r2SCAN's bands fitted to HSE06's (with spin-orbit coupling) predicts that L21 Ru$_2$TaAl (temperature: 300, bands: hse06, doping: 20) has a bandgap of the input band structure (HSE06 with spin-orbit coupling, negative if the bands overlap) of 0.40 eV.